{"compound": "Hg4Be2Te5Se", "space_group": "Cm", "method": "HSE06", "theoretical density [g/cm3]": 7.307, "average nearest-neighbor distance ⟨dNN⟩ [Å]": 2.509, "cell parameter a [Å]": 7.524, "b-axis lattice constant [Å]": 13.10, "cell parameter along the c axis [Å]": 7.092, "cell angle beta (conventional cell) [deg]": 90.47}
{"compound": "Pd3VTi2Ge3", "space_group": "Amm2", "method": "LDA", "remark": "not the ground state; doubtful: it includes the strain energy of another functional's geometry", "ΔEf [eV atom⁻¹]": -0.59}
{"compound": "Ge3Si2C", "space_group": "I-4m2", "system": "at 2.5 GPa", "method": "r2SCAN", "density of states within about 0.2 eV of the Fermi energy [states/eV per atom]": 0.023}
{"compound": "Sn2Si3", "space_group": "Imm2", "system": "pressurized to 3 GPa", "method": "rMS-RPBEl", "calculated energy gap [eV]": 0.00}
{"compound": "Sn2Si3C4Ge", "space_group": "R3m", "system": "pressurized to 3 GPa", "method": "LDA", "density of states within about 0.2 eV of the Fermi energy [states/eV per atom]": 0.117}
{"compound": "AlInN2", "space_group": "P3m1", "system": "pressurized to 4 GPa", "method": "OFR2", "V/N [A^3/atom]": 12.6}
{"compound": "Zn2Cd3SeTe4", "space_group": "R3m", "method": "PET-OMat-S (machine-learned potential)", "remark": "without LO-TO splitting", "top zone-centre optical mode [1/cm]": 183}
{"compound": "InCuSc", "space_group": "F-43m", "system": "lattice fixed to that of ScZnIn", "method": "MS-PBEl", "calculated energy gap [eV]": 0.00}